When the C_Ru defect 4.2 Å beneath the Al/Ru-terminated (110) surface of RuAl (relaxed C position: off-site) is calculated with r²SCAN+rVV10 on rescaled rev-vdW-DF2 geometries (remark: the same calculation in rev-vdW-DF2 missed its lab check on pure metals; the slab may have a lower magnetic state), the substitution energy (C taken from gaseous CH4 minus 2 H2, Ru returned to solid Ru) is 4.34 eV. We ran r²SCAN+rVV10 on rescaled rev-vdW-DF2 geometries on Ga substituting for one Ni atom at a depth of 0.5 Å in Ni/Si-terminated NiSi(111) (axis convention b < a < c) (remark: the same calculation in rev-vdW-DF2 missed its lab check on pure metals; a host atom moved far off its site) and found that its substitution energy (Ga taken from gaseous GaH3 minus 3/2 H2, Ni returned to ferromagnetic solid Ni) is -1.06 eV and its segregation energy (from the like site 4.0 Å deep, negative if this site is favored) is -1.94 eV. When the S_Ir defect 4.4 Å beneath the Al/Ir-terminated (110) surface of IrAl is calculated with rev-vdW-DF2 (remark: this method missed its lab check on pure metals), the substitution energy (S taken from gaseous H2S minus H2, Ir returned to solid Ir) is 3.52 eV. When Ru in place of one Pd atom 1.9 Å below the Pd(100) surface is calculated with rev-vdW-DF2 (remark: this method missed its lab check on pure metals), the substitution energy (Ru taken from solid Ru, Pd returned to solid Pd) is 0.45 eV and the segregation energy (from the like site 3.9 Å deep, negative if this site is favored) is 0.02 eV. When Si-doped Ta(110) (one substitutional Si in the topmost layer) is calculated with r²SCAN+rVV10 on rescaled rev-vdW-DF2 geometries (remark: the same calculation in rev-vdW-DF2 missed its lab check on pure metals), the substitution energy (Si taken from solid Si, Ta returned to solid Ta) is -1.31 eV and the segregation energy (from the like site 4.6 Å deep, negative if this site is favored) is -0.68 eV. We ran r²SCAN+rVV10 on rescaled rev-vdW-DF2 geometries on a single Ti dopant replacing a host atom 1.8 Å under the Ir(100) surface (remark: the same calculation in rev-vdW-DF2 missed its lab check on pure metals; the real surface reconstructs, unlike this one) and found that its substitution energy (Ti taken from solid Ti, Ir returned to solid Ir) is -3.08 eV and its segregation energy (from the like site 3.8 Å deep, negative if this site is favored) is -0.50 eV. When the IrSi(011) slab with one Pt atom substituted at the Ir site 0.8 Å below its Si-terminated surface (axis convention b < a < c) is calculated with rev-vdW-DF2 (remark: this method missed its lab check on pure metals), the substitution energy (Pt taken from solid Pt, Ir returned to solid Ir) is -0.52 eV and the segregation energy (from the like site 3.5 Å deep, negative if this site is favored) is -0.20 eV. We ran RPBE on rescaled rev-vdW-DF2 geometries on In-substituted tetragonal MoSi2(112) (Si-terminated, one Si → In, site depth 4.4 Å) (remark: the same calculation in rev-vdW-DF2 missed its lab check on pure metals) and found that its substitution energy (In taken from gaseous InH3 minus 3/2 H2, Si returned to solid Si) is 0.63 eV. We ran r²SCAN+rVV10 on rescaled rev-vdW-DF2 geometries on Al-doped Ru(10-11) (one substitutional Al in the topmost layer) (remark: the same calculation in rev-vdW-DF2 missed its lab check on pure metals) and found that its substitution energy (Al taken from solid Al, Ru returned to solid Ru) is -1.84 eV and its segregation energy (from the like site 4.4 Å deep, negative if this site is favored) is -1.13 eV. When the Si-terminated NbSi2(10-12) surface with one Si atom at 1.9 Å depth replaced by S is calculated with rev-vdW-DF2 (remark: this method missed its lab check on pure metals), the substitution energy (S taken from gaseous H2S minus H2, Si returned to solid Si) is -0.14 eV and the segregation energy (from the like site 4.1 Å deep, negative if this site is favored) is -0.33 eV. When the Si-terminated Mo3Si(110) surface with one Si atom at 3.2 Å depth replaced by As is calculated with BEEF-vdW on rescaled rev-vdW-DF2 geometries (remark: the same calculation in rev-vdW-DF2 missed its lab check on pure metals), the substitution energy (As taken from gaseous AsH3 minus 3/2 H2, Si returned to solid Si) is 0.45 eV. When Mg-doped Al(111) (one substitutional Mg in the topmost layer) is calculated with BEEF-vdW on rescaled rev-vdW-DF2 geometries (remark: the same calculation in rev-vdW-DF2 missed its lab check on pure metals), the substitution energy (Mg taken from solid Mg, Al returned to solid Al) is -0.18 eV and the segregation energy (from the like site 4.7 Å deep, negative if this site is favored) is -0.33 eV. We ran BEEF-vdW on rescaled rev-vdW-DF2 geometries on the Ru_Sc defect 2.6 Å beneath the Al/Sc-terminated (111) surface of Al3Sc (remark: the same calculation in rev-vdW-DF2 missed its lab check on pure metals) and found that its substitution energy (Ru taken from solid Ru, Sc returned to solid Sc) is 0.69 eV and its segregation energy (from the like site 4.9 Å deep, negative if this site is favored) is -0.73 eV. When substitutional Ir at the Ti site 1.0 Å below the Si-terminated C54-TiSi2(111) surface (lattice parameters a < b < c) is calculated with BEEF-vdW on rescaled rev-vdW-DF2 geometries (remark: the same calculation in rev-vdW-DF2 missed its lab check on pure metals; the clean surface is partly reconstructed), the substitution energy (Ir taken from solid Ir, Ti returned to solid Ti) is -0.13 eV and the segregation energy (from the like site 4.7 Å deep, negative if this site is favored) is -1.05 eV. When the PtSi(011) slab with one Ge atom substituted at the Pt site 1.0 Å below its Si-terminated surface (germanium atom shifts off its nominal site on relaxing, crystal axes b < a < c) is calculated with BEEF-vdW on rescaled rev-vdW-DF2 geometries (remark: the same calculation in rev-vdW-DF2 missed its lab check on pure metals), the substitution energy (Ge taken from solid Ge, Pt returned to solid Pt) is 1.66 eV and the segregation energy (from the like site 4.0 Å deep, negative if this site is favored) is -1.43 eV. We ran rev-vdW-DF2 on the (112) slab of tetragonal WSi2 with one Ge atom substituted at the W site 5.1 Å below its Si-terminated surface (remark: this method missed its lab check on pure metals) and found that its substitution energy (Ge taken from solid Ge, W returned to solid W) is 3.91 eV.